AgCa₂NpO₆ in C2/m by r2SCAN shifted to the HSE06 gap → refractive index at 9° from [001] at a wavelength of 589 nm 2.81, index of refraction at 589 nm for light polarized almost perpendicular to the ac-plane 2.33, index of refraction for 589 nm light polarized perpendicular to the bc-plane 2.11
YbBO₃ (ytterbium orthoborate) in R-3c by r2SCAN shifted to the HSE06 gap → real part of the refractive index at 589 nm with the electric field perpendicular to c 1.77, c-axis refractive index at 589 nm 1.71 [measured: YbBO3 (phase not stated): refractive index = 1.812 (at 589 nm, middle principal value)]
Cs₄H₆Sr in R-3c by r2SCAN+rVV10 shifted to the HSE06 gap → real part of the refractive index at 589 nm with the electric field perpendicular to c 1.76, c-axis refractive index at 589 nm 1.77
Ac₃PaRb₃Se₈ in R-3m by r2SCAN+rVV10 shifted to the HSE06 gap → real part of the refractive index at 589 nm with the electric field perpendicular to c 2.20, c-axis refractive index at 589 nm 2.06
F₅Fr₂KOZr in I4mm by r2SCAN shifted to the HSE06 gap → real part of the refractive index at 589 nm with the electric field perpendicular to c 1.58, c-axis refractive index at 589 nm 1.66
GdIO in P4/nmm by r2SCAN+rVV10 shifted to the HSE06 gap → real part of the refractive index at 589 nm with the electric field perpendicular to c 2.20, c-axis refractive index at 589 nm 2.09
BaBi(SeO3)2Cl in Cmc21 by r2SCAN shifted to the HSE06 gap+SOC → n (E ∥ a, λ = 589 nm) 2.13, nb(589 nm) 2.06, c-axis refractive index at 589 nm 2.05
AtO₆Sr₂Tl in R3 by r2SCAN shifted to the HSE06 gap+SOC → real part of the refractive index at 589 nm with the electric field perpendicular to c 3.18, c-axis refractive index at 589 nm 3.08
ClHINp in R3m by r2SCAN+rVV10 shifted to the HSE06 gap → real part of the refractive index at 589 nm with the electric field perpendicular to c 2.21, c-axis refractive index at 589 nm 2.12
Cs₂GaH₅ in I4mm by r2SCAN shifted to the HSE06 gap → real part of the refractive index at 589 nm with the electric field perpendicular to c 1.82, c-axis refractive index at 589 nm 1.72
Cr₂Mg₂O₇ in C2/m by r2SCAN+U shifted to the HSE06 gap → 589 nm refractive index along an indicatrix axis inclined at 19° to a 0.00, refractive index at 30° from [001] at a wavelength of 589 nm 2.24, nb(589 nm) 2.31
Ag₂Cl₆CuRh in P1 by r2SCAN+rVV10 shifted to the HSE06 gap → 589 nm refractive index along an indicatrix axis inclined at 30° to a 2.45, refractive index at 589 nm for light polarized at 53° to b 2.53, refractive index at 37° from [001] at a wavelength of 589 nm 2.71
HoPm₂Rb₃Se₆ in C2/m by r2SCAN+rVV10 shifted to the HSE06 gap → refractive index at 589 nm normal to the ab plane 2.31, nb(589 nm) 2.48, n (E ∥ a, λ = 589 nm) 2.48
TlPaCl6 in C2/m by r2SCAN+rVV10 shifted to the HSE06 gap → nb(589 nm) 1.92, refractive index at 4° from [001] at a wavelength of 589 nm 1.94, n (λ = 589 nm, E nearly ⊥ bc) 1.95
Aurivillius-phase strontium bismuth niobium oxide in Cmc2₁ by r2SCAN shifted to the HSE06 gap → n (E ∥ a, λ = 589 nm) 2.34, nb(589 nm) 2.35, c-axis refractive index at 589 nm 2.33
Pr(HSeO3)(SeO3) in Pca21 by r2SCAN+rVV10 shifted to the HSE06 gap → n (E ∥ a, λ = 589 nm) 1.92, nb(589 nm) 1.89, c-axis refractive index at 589 nm 1.86